First-principles data

Task: estimate the PBEsol on r2SCAN geometries result for palladium impurity atoms dissolved in molybdenum monocarbide (P-6m2) (Δμ_i ≤ 0 and vacancy E_f ≥ 0 as the only bounds on the rich limits, no limits from other compounds) (remark: the same calculation in r2SCAN missed its lab check; this route is in doubt).
Answer: equilibrium activation energy of diffusion by C vacancies, from its most stable site (Mo-rich) 7.10 eV and equilibrium activation energy of diffusion by C vacancies, from its most stable site (C-rich) 8.45 eV